Computed values

According to transition-state theory on HSE06-D3(BJ)//r²SCAN+rVV10, the reaction O-H* + AsH3 → O-AsH2* + H2 on methylated amorphous SiO2 with 2.8 Si-CH3/nm² and 1.4 OH/nm² (model of SiOCH) (at a gas pressure of 10 Pa, in a 1.45 nm² simulation cell) (remark: r2SCAN+rVV10 missed its lab check on sticking probabilities; one patch of a glass that a learned potential made; the slab may have a lower form) has a log10(r_net / s⁻¹) per site at 150 °C, competing reactions neglected of -26.1, a log10(r_net / s⁻¹) per site at 250 °C, competing reactions neglected of -21.0, a log10(r_net / s⁻¹) per site at 350 °C, competing reactions neglected of -17.5 and a log10(r_net / s⁻¹) per site at 450 °C, competing reactions neglected of -14.9.